{"formula": "V3Cr2", "sg": "I4/mmm", "case": "(001) surface, 7.3 Å film", "xc": "DFT-HSE06", "computed E_gap [eV]": 0.00}
{"formula": "monoclinic Co2Ni3Pt4", "sg": "C2/m, #12", "case": "(100) face, film 12.2 angstroms in thickness", "xc": "DFT-PBEsol", "net magnetization [Bohr magnetons per atom]": 0.82}
{"formula": "monoclinic AgMoZr6", "sg": "C2/m, #12", "xc": "DFT-PBEsol", "remark": "doubtful: it relaxed to a cell whose proportions differ from the given one's by over 8%", "bulk modulus B0 [GPa]": 115}
{"formula": "tetragonal Cs2Na4Rb2S3Se", "sg": "I4mm, #107", "xc": "DFT-r2SCAN", "effective mass of electrons [m0]": 0.29}
{"formula": "orthorhombic Al3Ba2Ga4Mg", "sg": "C222, #21", "xc": "DFT-HSE06", "average DOS within approximately ±0.4 eV of the Fermi level [states/eV per atom]": 0.248}
{"formula": "tetragonal CuGa2Rh4Zn", "sg": "P4/mmm, #123", "case": "neutral point defect Rh_{Zn}, 32-atom cell, chemical potentials of the pure elements", "xc": "DFT-r2SCAN", "defect formation enthalpy ΔHf [eV]": 1.87}
{"formula": "rhombohedral MgO3Pt", "sg": "R3c, #161", "case": "(11-20) face, film 7.7 angstroms in thickness", "xc": "DFT-PBEsol", "computed E_gap [eV]": 0.00}
{"formula": "La2Rh4ZnGa3", "sg": "P-4m2", "case": "neutral Rh vacancy (site 2 of 3), 30-atom cell", "xc": "rev-vdW-DF2", "average DOS within approximately ±0.4 eV of the Fermi level [states/eV per atom]": 0.560}